1. TaPt2SSe5 [P3m1]: BEEF-vdW (remark: doubtful: it relaxed to a cell whose proportions differ from the given one's by over 8%) calculated band gap 0.0 eV
2. Al8N7As [Fmm2, No. 42]: DFT-r2SCAN mean electron mass 0.31 electron masses
3. LaKO2 [P63/mmc, No. 194]: DFT-r2SCAN (remark: doubtful) hole mass (harmonic mean over directions) 1.831 m_e
4. WCoNi2Ge2 [P4mm]: PET-OMat-S (machine-learned potential) bulk modulus 178 GPa